Simulation summary

## H-terminated Ge(100)-(2×1) (one H per dimer atom), etch step (*Ge)2(*GeH)GeH + MeOH(g) → (*Ge)2(*GeH)Ge(OCH3) + H2(g) (MeOH replacing H), 1.28 nm² cell
HSE06-D3(BJ)//r2SCAN+rVV10 results
remark: its k-points omit Γ, so the gap may be too wide
vacuum-referenced energy of the slab's lowest unoccupied state after reaction and desorption of any volatile product: -3.46 eV

## cubic In2O3, W_In–C_O complex, charge +1, C1 symmetry, local vibrational mode: the highest of 2, mainly a stretch of W-C
r2SCAN results
remark: its lab check passed, but had no case like this
change in harmonic wavenumber when the defect's carbon-12 atom is replaced by carbon-13: -36.1 cm⁻¹

## wurtzite GaN (space group P63mc), Li on Ga's site next to interstitial H, net spin 1 μB at charge 0 and 0 μB at charge -1
DD-r2SCAN results
remark: such barriers missed their lab check, and real ones can be far lower
classical activation energy for electron capture at charge 0, from the CC diagram: 1.38 eV

## amorphous Si3N4 surface with 4.3 NH2 nm⁻² and 4.3 NH nm⁻², reaction Ru(dmbd)(CO)3 → Ru(dmbd)(CO)2* + CO (Ru(dmbd)(CO)3 = tricarbonyl(2,3-dimethylbutadiene)ruthenium) at a full inhibitor layer of acetic acid (bound by AcOH + NH2* → C2H3O2* + NH3; 4.3 per nm²), less one molecule per cell,, 1.16 nm² cell
ωB97M-V//r2SCAN+rVV10 results
remark: not checked against measurements; an unconfirmed saddle; its edge-sharing tetrahedra may be unusually reactive; one patch of a glass that a learned potential made; the slab has a lower form
TS energy relative to separated reactants: 1.07 eV
energy barrier with respect to the adsorbed state: 1.89 eV
inhibitor-induced shift in transition-state energy (inhibited minus uninhibited surface, each at its best site): -0.17 eV

## Be (space group P63/mmc), (0001) surface, 17.8 Å slab, relaxed in the 1×1 cell, cut between atomic planes 1.78 Å apart, for the outermost Be atom
r2SCAN results
outward displacement from the ideal bulk position: 0.11 Å
lateral atomic relaxation from the bulk-truncated position: 0.00 Å
minimum Be-Be distance: 2.262 Å

## clean Cu(111), reaction Hf(OtBu)4 → Hf(OtBu)3* + OtBu* (Hf(OtBu)4 = tetrakis(tert-butoxo)hafnium) at a full inhibitor layer of butylphosphonic acid (bound by BuPO3H2 → PC4H10O3* + ½ H2; 5.4 per nm²), less one molecule per cell,, 1.48 nm² cell, gas at 10 Pa
transition-state theory on optB88-vdW//r2SCAN+rVV10 results
remark: not checked against measurements; a surface atom is drawn up, over an unknown barrier; from a constrained structure, not a true saddle; the inhibitors move aside, over an unknown barrier; the reference layer relaxed to a lower form; with estimated vibrations
log10 of the rate constant from the adsorbed state in s⁻¹ at 250 °C: -18.5

## HfCl4* on Hf/N-terminated HfN(100)
r2SCAN+rVV10//rev-vdW-DF2 results
remark: the same calculation in rev-vdW-DF2 missed its lab check on binding energies; the program warned about an electronic state
G_ads (harmonic), 10 Pa, 200 °C: -3.55 eV
G_ads (harmonic), 10 Pa, 300 °C: -3.27 eV
G_ads (harmonic), 10 Pa, 400 °C: -2.99 eV

## isolated neutral Sc–Te atom pair, lowest electronic state found, positive if the Te end is positive
scalar-relativistic r2SCAN results
μ at 0.25 Å separation: 0.86 D
μ at 0.3 Å separation: 2.42 D
μ at 0.35 Å separation: 1.17 D
μ at 0.4 Å separation: 1.01 D
μ at 0.45 Å separation: -4.46 D
μ at 0.5 Å separation: -5.56 D

## Sr on the Hf sublattice at the 180° domain boundary on (010) in polar orthorhombic HfO2 (Pca2_1, No. 29), with the tetragonal pattern reversed and the polar layers in register, which is locally Pbca, charge -2, defect at (0, 0, 0) of the non-polar parent's cell, one defect per 53 Å² of wall
r2SCAN+rVV10 results
minimum Sr bond length at the lowest-energy domain-wall site: 2.27 Å
QTAIM (Bader) net charge of Sr at its lowest-energy position at the domain wall: 1.58 e
shortest strontium bond in the energetically preferred domain: 2.26 Å
Bader charge on Sr in the energetically favoured domain: 1.58 e

## hcp Ru asymmetric 77° GB (9 -5 -4 -3)/(-3 8 -5 -7) with interstitial O, site ranked 85 of 116 from the most stable by a learned potential, 1.09 solute atoms per nm²
r2SCAN results
remark: not checked against measurements; may depend on the cell's size
energy change on moving the solute from its most stable site in bulk Ru to this site (negative if bound): -0.42 eV

## isolated neutral Si–Pt atom pair, lowest electronic state found
scalar-relativistic r2SCAN results
ε_HOMO(R = 1.2 Å): -4.27 eV
ε_HOMO(R = 1.3 Å): -4.69 eV
ε_HOMO(R = 1.4 Å): -4.98 eV
ε_HOMO(R = 1.5 Å): -5.18 eV
ε_HOMO(R = 1.6 Å): -5.34 eV
ε_HOMO(R = 1.8 Å): -5.51 eV

## bare Cu(111) versus methylated amorphous SiO2 (SiOCH model) with 2.8 Si-CH3 per nm² and 1.4 OH per nm², initial uptake of pentakis(dimethylamido)tantalum after the inhibitor (dimethylamino)trimethylsilane (100 Pa; a full layer wherever it stays), precursor at 10 Pa
transition-state theory on rev-vdW-DF2//r2SCAN+rVV10 (no better than guessing on published processes) results
remark: this method missed its lab check on sticking probabilities; first steps on ideal surfaces, not a film's selectivity; one patch of a glass that a learned potential made; the slab may have a lower form; this approach missed its lab check on selectivity; uptake on Cu(111) may be too high
base-10 logarithm of the uptake rate on Cu(111) relative to SiOCH at 150 °C: 8.2
base-10 logarithm of the uptake rate on Cu(111) relative to SiOCH at 250 °C: 6.7
base-10 logarithm of the uptake rate on Cu(111) relative to SiOCH at 350 °C: 5.7

## gas-phase reaction HfCpCl3 + B(OH)(OSiH3)2 → Hf(OB(OSiH3)2)CpCl2 + HCl, second reactant: a molecular model of boron's hydroxyl; surface modeled: silica
ωB97X-D3(BJ) results
distance between the newly bonded Hf and O atoms in the first product: 1.94 Å
Mayer bond order (MBO) of the newly formed Hf–O bond in the first product: 0.99
Hf Hirshfeld charge (first product): 0.65 e
H-Cl distance (new bond, second product): 1.28 Å
H-Cl Mayer BO (bond formed, product 2): 0.99

## CH3-terminated α-cristobalite SiO2(101) (4.9 Si-CH3/nm²), surface Si atom (bonded to 3 O and C; 2.2 Å below the surface's top heavy atom; one of 4 alike)
HSE06 ΔSCF on r2SCAN+rVV10 geometries results
remark: its lab check passed, but had no case like this
vacuum-referenced Si 2p3/2 core-level binding energy calibrated against one experimental peak: 107.04 eV
ΔE_B(Si 2p3/2) relative to the substrate line: -0.42 eV

## third transition state in the aqueous cleavage of the Si-Si bond of SiH(OH)-SiH2 in the ring SiH(OH)(SiH2)3 (a cluster model of amorphous silicon) by HF2⁻, 3 further explicit waters, etchant at 1 mol/L, associative path; at this point: 2 H transfers
ωB97M-V/SMD//B3LYP-D4 results
charge of the central Si in Knizia's intrinsic atomic orbital scheme: 1.27 e
leaving-silicon IAO charge: -0.16 e

## oxygen vacancy in amorphous In–Zn–O (In:Zn = 1:2), 156-atom sample no. 6, Fermi level at the conduction band minimum, against ½O2
HSE06 results
remark: a learned potential made the glass; not checked against measurements
min. E_f over sites (charge state +2): 2.03 eV
min. E_f over sites (charge state 0): 2.83 eV

## heavily titanium-doped β-Ga2O3 (C2/m) with dopants occupying 8.33% of the gallium sites (3.2×10²¹ atoms/cm³), periodic array of neutral dopants, site beside 6 O, at the undoped r2SCAN lattice, no spin-orbit coupling
r2SCAN results
remark: not checked against measurements; dopant states pin the Fermi level, so the carrier count is an estimate
mean energy of the second-lowest majority-spin Ti d level in the conduction band (above the valence band edge): 4.57 eV
bottom of the second-lowest majority-spin Ti d level in the conduction band (above the valence band edge): 4.29 eV
top of the second-lowest majority-spin Ti d level in the conduction band (above the valence band edge): 4.90 eV
filling of the second-lowest majority-spin Ti d level in the conduction band: 0.0 %
share on Ti of the second-lowest majority-spin Ti d level in the conduction band: 82 %

## an isolated pair of neutral F and W atoms, lowest electronic state found, relative to the separate atoms
scalar-relativistic MP2 results
remark: not checked against measurements
interatomic potential at 0.2 Å: 10376.2 eV
interatomic potential at 0.3 Å: 4110.9 eV
interatomic potential at 0.35 Å: 2725.9 eV
interatomic potential at 0.4 Å: 1872.8 eV
interatomic potential at 0.45 Å: 1328.5 eV
interatomic potential at 0.5 Å: 963.2 eV

## amorphous In-Zn mixed oxide with a molar In-to-Zn ratio of 1:1, nearest metal to an H on metal at an O vacancy holding one H (charge +1)
LAK on r2SCAN geometries results
remark: such values missed their lab check, which had only other elements; a learned potential made the glass; some sites include a lasting rearrangement of the glass
mean magnitude of the ¹¹⁵In quadrupolar coupling constant C_Q over 6 sites where that atom is In: 214 MHz
magnitude of the ¹¹⁵In NQCC C_Q, lowest of 6 In-occupied sites: 159 MHz
¹¹⁵In C_Q magnitude (max. of 6 In sites): 256 MHz
1σ variation over 6 In sites in the unsigned ¹¹⁵In NMR quadrupolar coupling C_Q: 38 MHz

## Ga-substituted 4H-SiC (P63mc, 2.08% of C atoms replaced, dopant density 1.0×10²¹ cm⁻³), periodic array of neutral dopants, site beside 4 Si (hexagonal), at the undoped r2SCAN lattice, site symmetry 3m
r2SCAN results
remark: not checked against measurements; another form is close in energy, and other methods may prefer it
average bond length around Ga: 2.170 Å
shortest distance from Ga to an atom in its first coordination shell: 2.157 Å
longest bond length around Ga: 2.174 Å
off-centre displacement of gallium: 0.03 Å
magnetic moment per impurity atom: 1 μ_B
average first-shell distance around the replaced atom in the undoped lattice: 1.886 Å

## hydrogenated amorphous silicon carbide (a-SiC:H, 42 at.% H, Si40C44H60 cell), one Xe atom, at one cell's lowest site, centred 2.51 Å from the nearest atom of the undisturbed glass, closest contact Xe to H 2.63 Å
rev-vdW-DF2 on r2SCAN+rVV10 geometries results
remark: not checked against measurements; the glass is a bond-switching model
incorporation energy relative to the isolated gas species (negative if bound): 0.13 eV

## gaseous MoF3⁺, triplet, cation of: molybdenum trifluoride
r2SCAN-D4//ωB97X-D3(BJ) results
remark: the singlet is spin-contaminated, so the true gap is probably about twice this
ΔE(triplet → singlet) excluding zero-point energy: 0.26 eV

## Cl-terminated Si(100)-(2×1) (one Cl per dimer atom), Hf atom (in F4Hf; bonded to 4 F, and to Cl of the surface) of reacted HfF4 (turned into ClF4Hf (with Cl from the slab, on Si)), coverage 0.85 per nm²
PBEsol ΔSCF on r2SCAN+rVV10 geometries results
remark: its lab check passed, but had no case like this; its calibration, in a metal, may not carry over; other products may be lower; less sure, as electrons probably drifted into a level that the hole pulls down; less sure for a transition metal in a compound
Hf 4f7/2 core-level binding energy (CLBE, from the surface's pre-adsorption vacuum level, aligned to one measured peak): 22.51 eV

## Ir, Va_Ir–Ta_Ir complex, in the lowest form on its migration path
r2SCAN results
remark: a rival form or path lies close; the same calculation in PBEsol missed its lab check
relaxation volume: -2.5 Å^3

## bare Pt(111), one impact of a neutral 14.3 eV Xe atom, incident at 45° from the normal, on a line that passes 0.70 Å from Pt at the top and 1.57 Å from Pt at the top, slab at 0 K, depths below the host's highest atom, negative above it
r2SCAN molecular dynamics results
remark: one trajectory, not a mean
E_kin of the projectile at 1.3 fs: 14.36 eV
E_kin of the projectile at 16.5 fs: 14.39 eV
E_kin of the projectile at 30.6 fs: 14.41 eV
E_kin of the projectile at 44.8 fs: 14.27 eV
E_kin of the projectile at 59 fs: 13.71 eV
E_kin of the projectile at 73.8 fs: 12.23 eV

## the reaction AlHCl* → AlCl* + H* on Al/Ni-terminated NiAl(110)
harmonic transition-state theory on optB88-vdW//rev-vdW-DF2 results
remark: the same calculation in rev-vdW-DF2 missed its lab check on barriers
200 °C forward rate constant, log10(k/s⁻¹): 12.6
300 °C forward rate constant, log10(k/s⁻¹): 12.7
400 °C forward rate constant, log10(k/s⁻¹): 12.8
log₁₀(k_−1/s⁻¹), reverse step, per site with θ = 1 for each reacting adsorbate, T = 300 °C: 11.4

## GaInO4Zn (space group #10), Co_Ga, Ga and Zn ordered in rows, charge +1, spin 3/2, about Cs symmetry, nucleus: Zn with 4 O at 1.97 to 2.01 Å, 3.36 Å from the atom with the most spin, mean of 2 alike
HSE06 results
remark: the ground state is unsure; the isotropic part lacks core polarization
principal component of A(⁶⁷Zn) with the smallest absolute value: 0.67 MHz
intermediate-magnitude principal value of the ⁶⁷Zn hyperfine tensor: 0.91 MHz
⁶⁷Zn A-tensor principal value (largest by magnitude): 1.92 MHz

## amorphous 1:1:4 indium-gallium-zinc oxide, Ga atom (bonded to 4 O at 1.82 to 1.88 Å), defect-free, quenched sample 1
HSE06 on r2SCAN geometries results
remark: such values missed their lab check; a learned potential made the glass
C_Q (e²qQ/h) of ⁷¹Ga: 16.6 MHz

## InGaZnO4 (R3m) with Si on 6.25% of the Ga sites (7.7×10²⁰ cm⁻³), crystal with Ga and Zn in separate layers, periodic array of neutral dopants, at the undoped r2SCAN lattice, no spin-orbit coupling
LAK on r2SCAN geometries results
remark: not checked against measurements
Fermi energy measured from the bottom of the conduction band: 0.971 eV

## reaction CuI* → Cu* + I* on Al-terminated θ-CuAl2(001) precovered with 10.9 Al per nm², 1.46 nm² cell
r2SCAN+rVV10//rev-vdW-DF2 results
remark: this method puts whole depositions too far uphill; an adsorbed state may be short-lived; it may split as it lands
ΔE of reaction with adsorbates at infinite separation: -0.50 eV

## the aqueous cleavage of the Si-Si bond of SiH2(SiH3)-SiH3 (a cluster model of silicon) by NH2O⁻, 3 further explicit waters, etchant at 1 mol/L, an alternative to the lowest path found, associative path
r2SCAN-D4/SMD//B3LYP-D4 results
remark: this method missed its lab check
Gibbs free energy of activation ΔG‡ at 25 °C for the greatest climb from the reactants or any previously reached minimum: 69.4 kJ mol⁻¹

## amorphous 5:1:3 indium-gallium-zinc oxide, O atom (bonded to 4 In at 2.11 to 2.24 Å), defect-free, quenched sample 1
HSE06 on r2SCAN geometries results
remark: such values missed their lab check; a learned potential made the glass; the sign means little, as η is near 1
¹⁷O C_Q: -1.87 MHz